- NiS₂ (Pnma, #62), (001) surface, 8.3 Å thin film: PBE N(E) within ~0.2 eV of EF 0.684 states/eV per atom
- TaHfTe₄ (P2/m, #10), two-dimensional crystal, 2-layer stack: LDA N(E) within ~0.2 eV of EF 0.527 states/eV per atom
- Al₃ZnC₃ (R3m, #160), (112̄0) surface, 6.8 Å thin film: r2SCAN N(E) within ~0.2 eV of EF 0.412 states/eV per atom
- Ti2GeSi3 (P2/c), (010) surface, 8.3 Å film: PBEsol N(E) within ~0.2 eV of EF 0.563 states/eV per atom